When Ni on Ge's site in diamond-cubic Ge (Fd-3m) (net spin 2 μB at charge 0 and 1 μB at charge -1) is calculated with HISS (remark: the spin is unsure; from an extrapolated curve; such barriers missed their lab check, and real ones can be far lower), the Marcus activation energy for electron capture by the defect in charge state 0 is 1.65 eV, the E<sub>b</sub>,p (classical, CC diagram, q = -1 before capture) is 0.00 eV and the Marcus barrier for hole capture in charge state -1 is 0.00 eV. When a Ga atom (with a share of the trapped electrons; neighbours O at 1.89, 1.98 and 2.07 Å; nearest metal Ga at 2.64 Å; 1.42 Å from the defect) at an O vacancy (charge 0; the missing O was bonded to 3 Ga; nearest metals Ga at 1.4 Å, Ga at 1.6 Å, Ga at 2.3 Å, Zn at 3.2 Å and Ga at 3.3 Å) in amorphous Ga-Zn mixed oxide with a molar Ga-to-Zn ratio of 2:1 is calculated with LAK on r²SCAN geometries (remark: such values missed their lab check; a learned potential made the glass; the sign means little, as η is near 1), the C_Q (e²qQ/h) of ⁷¹Ga is -30.9 MHz and the EFG tensor asymmetry is 0.97. When a neutral N atom on P's site in H-terminated InP(001)-(2×2) (dimers with one H each, 1.39 nm² simulation cell) is calculated with rev-vdW-DF2//r²SCAN+rVV10 (remark: r2SCAN+rVV10 missed its lab check), the segregation energy from the ninth atomic layer to the top atomic layer (a covered site) (negative if favourable) is -0.64 eV, the segregation energy from the ninth atomic layer to the top atomic layer (a threefold site next to one anion) (negative if favourable) is -0.21 eV, the segregation energy from the ninth atomic layer to the third atomic layer (negative if favourable) is -0.46 eV, the segregation energy from the ninth atomic layer to the fifth atomic layer (negative if favourable) is -0.03 eV and the segregation energy from the ninth atomic layer to the seventh atomic layer (negative if favourable) is -0.12 eV. When the Si<sub>Ga</sub>–O<sub>i</sub> center in monoclinic InGaZnO<sub>4</sub> (#10) (Ga and Zn ordered in rows, charge 0, spin 1/2, about C1 symmetry, nucleus: In with 6 O at 2.14 to 2.26 Å, 3.59 Å from the atom with the most spin) is calculated with r²SCAN on HSE06 geometries (remark: this charge is never the stable one; the sign means little, as η is near 1), the NQCC of ¹¹⁵In is -166 MHz. When RhH(PF<sub>3</sub>)<sub>3</sub>* dissociation to Rh(PF<sub>3</sub>)<sub>3</sub>* + H* at the (111) surface of rhodium is calculated with r²SCAN+rVV10//rev-vdW-DF2 (remark: this method puts whole depositions too far uphill; a bond is so stretched that an adsorbate may be little more than its pieces; the slab's lower magnetic state isn't used), the ΔE<sub>rxn</sub> (species adsorbed separately) is -0.54 eV. When the reaction N-SiH2(NEt2)* + NH2 → N-SiH(NEt2)* + NH3 (hydrogen abstraction by a radical; following N-H* + SiH2(NEt2)2 → N-SiH2(NEt2)* + HNEt2; the grafted Si is bonded to one NH of the surface) on β-Si<sub>3</sub>N<sub>4</sub>(0001) functionalized with 6.0 NH<sub>2</sub> and 6.0 NH per square nanometer (simulation box cross-sectional area: 1.50 nm2) is calculated with rev-vdW-DF2//r²SCAN+rVV10 (remark: not checked against measurements; no other adsorption site was searched), the ΔE<sub>ads</sub> of the pre-reaction complex (negative when bound) is -0.32 eV. When the gas-phase ligand exchange Cu(iPr-amd) + AlH(CH3)2 → CuH + Al(iPr-amd)(CH3)2 (iPr-amd: N,N'-diisopropylacetamidinate) is calculated with PBE0-D3(BJ)//ωB97X-D3(BJ) (remark: not checked against measurements), the enthalpy of the singlet transition state for step 2 of 2 relative to the separated reactants at 298 K is -232.5 kJ/mol. When the C<sub>Si</sub>–O<sub>i</sub> center in alpha-quartz SiO<sub>2</sub> (#154) (charge +1, C1 symmetry, local vibrational mode: the highest of 2) is calculated with r²SCAN (remark: its lab check passed, but had no case like this), the harmonic isotopic shift Δν relative to ¹²C on ¹³C labeling of the defect's C atom is -39.4 cm⁻¹ and the harmonic wavenumber shift Δν for ¹⁸O-for-¹⁶O substitution at one oxygen atom 1.28 Å from the defect's carbon is -17.0 cm⁻¹. We ran harmonic transition-state theory on rev-vdW-DF2 on the reaction N2O* → N2* + O* on Co(0001) (remark: this method missed its lab check on barriers) and found that its log10 of the forward rate constant in s⁻¹ at 200 °C is 12.1, its log10 of the forward rate constant in s⁻¹ at 300 °C is 12.2, its log10 of the forward rate constant in s⁻¹ at 400 °C is 12.2, its base-10 logarithm of the per-site reverse rate constant in s⁻¹ at 300 °C and unit coverages is -12.9 and its log10 of the probability of reaction per surface impingement from the gas at 300 °C is 0.0. We ran GGA-PBEsol on interstitial Ni diffusion in wurtzite GaN (path: the lowest for long-range travel within one plane, charge 0) (remark: not checked against measurements) and found that its migration energy barrier is 0.90 eV, its pressure derivative of the migration barrier, dE_m/dP is 0.8 Å3, its strain derivative of the migration barrier for biaxial strain in the (001) plane (tensile positive) is 30 meV/%, its lower limit over orientations of the slope of hopping barrier versus tensile strain, uniaxial loading along [100] is -13 meV/% and its max. dE_m/dε over orientations (uniaxial stress ∥ [100], tensile ε > 0) is 23 meV/%. When interstitial F at the (211) twin boundary in θ-CuAl2 (solute coverage of one atom per 0.74 nm²) is calculated with RPBE (remark: not checked against measurements), the lowest segregation energy relative to an interstitial site in bulk CuAl<sub>2</sub> (negative = favored) is -0.38 eV. When a Ru<sub>Zn</sub> center in wurtzite ZnO (#186) (lowest-energy configuration for each charge state) is calculated with HSEsol (remark: not checked against measurements), the relaxation volume (charge state +1, electron reservoir at the VBM) is 7.8 Å3, the relaxation volume for q = +1, E<sub>F</sub> at the CBM is 10.1 Å3, the gradient of formation energy against tensile biaxial strain, (001) plane, charge +1, p-type limit (E<sub>F</sub> at VBM) is -92 meV/% and the dE^f/dε under [100] uniaxial tension, charge state +1, E<sub>F</sub> = E<sub>V</sub> is -25 meV/%. We ran DFT-LDA on wurtzite AlN containing 33.3 at.% lutetium relative to total cations ((0001) film, -2% epitaxial strain, one Al<sub>32</sub>Lu<sub>16</sub>N<sub>48</sub> SQS supercell, single-domain state) (remark: the same calculation in r2SCAN+rVV10 missed its lab check) and found that its piezoelectric strain coefficient d<sub>33</sub>,f of a clamped thin film, normal to the film plane is 6.56 pm/V. When Sn single atom + 2 V_Se2 (adjacent columns) in free-standing 1H-MoSe<sub>2</sub> monolayer (as-landed position, N<sub>sheet</sub> = 77 with PBC) is calculated with r²SCAN+rVV10, the HOMO level, with the atom-side vacuum level as zero is -5.38 eV and the ε<sub>LUMO</sub> relative to E<sub>vac</sub> on the atom's side is -4.65 eV. When the reaction O-H* + Mo(NtBu)2(NMe2)2 → O-Mo(NtBu)(NHtBu)(NMe2)2* (Mo(NtBu)2(NMe2)2 = bis(tert-butylimido)bis(dimethylamido)molybdenum) on Mo native oxide, modeled as a-MoO<sub>3</sub> with 4.1 OH/nm² (1.46 nm² of surface per supercell) is calculated with r²SCAN+rVV10 (remark: this method missed its lab check on barriers; a lower path may exist; an electron probably moves on adsorption; one patch of a glass that a learned potential made; the adsorbed molecule is an ion), the barrier height measured from the adsorbed state is 0.30 eV. When a short-circuited CoAl(001)/Al<sub>0.67</sub>Sc<sub>0.33</sub>N(0001)/CoAl(001) capacitor with a wurtzite film and Co-terminated electrodes (8 cation layers thick, ordered alloy with zigzag minority-cation chains, CsCl-type CoAl strained to match the film, abrupt interfaces, single domain) is calculated with r²SCAN+rVV10 (remark: this method missed its lab check; sensitive to spin; includes any change in the interface's bonding), the Δφ<sub>Bn</sub> on switching P from pointing toward the electrode to pointing away from it is 1.24 eV, the change in electron barrier height on polarisation reversal (away from the electrode minus towards it, rescaled to a thick film) is 1.39 eV and the eff. screening length is 0.058 Å. When SiH<sub>2</sub>N(CH<sub>3</sub>)<sub>2</sub>* → SiHN(CH<sub>3</sub>)<sub>2</sub>* + H* on C49 TiSi<sub>2</sub>(021) (Si-terminated, a < c < b setting) is calculated with harmonic transition-state theory on RPBE//rev-vdW-DF2, the log10 of the forward rate constant in s⁻¹ at 200 °C is 11.6, the log10 of the forward rate constant in s⁻¹ at 300 °C is 11.9, the log10 of the forward rate constant in s⁻¹ at 400 °C is 12.1 and the base-10 logarithm of the per-site reverse rate constant in s⁻¹ at 300 °C and unit coverages is 6.4. When anion dissociation (RuO<sub>2</sub>I⁻ → RuO<sub>2</sub>⁻ + I, gas phase) is calculated with ωB97M-V//ωB97X-D3(BJ) (remark: not checked against measurements; unsure, as CCSD(T) disagrees), the dissociation energy at 0 K is 3.22 eV. When an H atom (of a hydroxyl; nearest O at 0.978 and 2.04 Å; its O has Ga at 2.07 Å (which has 5 O), In at 2.24 Å (6 O), In at 2.26 Å (6 O)) at interstitial H (charge +1; as a hydroxyl; nearest metals In at 2.4 Å, Ga at 2.5 Å, In at 2.6 Å, Ga at 3.0 Å and Ga at 3.4 Å) in amorphous In-Ga mixed oxide with a molar In-to-Ga ratio of 1:5 is calculated with LAK on r²SCAN geometries (remark: such values missed their lab check, which had only other elements; a learned potential made the glass), the ²H quadrupole coupling constant C_Q is 0.258 MHz and the EFG tensor asymmetry is 0.04. When H2S adsorbed on bare Pt(111) (coverage 0.94 per nm², intact) is calculated with rev-vdW-DF2 (remark: the same calculation in r2SCAN+rVV10 missed its lab check), the E<sub>slab</sub>+ads − E<sub>slab</sub> − E<sub>ads</sub>,free is -1.06 eV. We ran PBE0-D3(BJ)/SMD//B3LYP-D4 with no outer waters and a literature proton hydration energy on the formation of [B(O<sub>2</sub>)(OH)<sub>3</sub>]²⁻(aq) and H⁺(aq) from [B(HO<sub>2</sub>)(OH)<sub>3</sub>]⁻(aq) (ligand, in any protonation state: peroxide) (remark: the same calculation in ωB97M-V/SMD missed its lab check; the method's mean absolute error on like measurements is 4.1 log units) and found that its acid ionization constant (pK_a) at 25 °C is 25.6. We ran HSE on La on Hf's site in HfZrO4 (Pc) (polar orthorhombic phase, Hf and Zr in alternate (001) planes, charge 0, spin 1/2, about C1 symmetry, nucleus: Zr with 7 O at 2.05 to 2.23 Å, 3.18 Å from the atom with the most spin) (remark: a lower, rearranged state exists; the defect's images may have set the spin's place; the isotropic part is numerically unsure by about 3 MHz; the isotropic part lacks core polarization) and found that its isotropic ⁹¹Zr HFCC is 5.15 MHz. When a Cl atom (in Cl4Si2; bonded to Si, and to Ni of the surface) of reacted Si2Cl6 (split into Cl4Si2 (on Ni and Si) and 2 × Cl (on Si)) on bare NiSi(010), in the setting Pnma, whose b is the shortest axis (coverage 0.89 per nm²) is calculated with RPBE ΔSCF on r²SCAN+rVV10 geometries (remark: not checked against measurements; the thin slab distorts; the surface is metastable, as it has a lower form; other products may be lower), the BE(Cl 2p3/2) + Φ(adsorbate-free surface) − BE(Cl 2p3/2, Cl bonded to Si in Si<sub>2</sub>Cl<sub>6</sub> gas) is -2.75 eV. When one impact of a neutral 25 eV Ar atom on initially adsorbate-free p(2×2) asymmetric-dimer Si(100) slab with Cl added at an areal density of 10.2 nm⁻² (incident along the normal, on a line that passes 1.95 Å from Cl 1.1 Å below the top and 1.75 Å from Si 4.3 Å below the top, slab at 0 K) is calculated with r²SCAN molecular dynamics (remark: not checked against measurements; a longer run might end differently; one trajectory, not a mean), the number of the slab's bonds left broken (between the atoms that remain, after relaxing) is 2 and the number of new bonds in the slab (between the atoms that remain, after relaxing) is 2.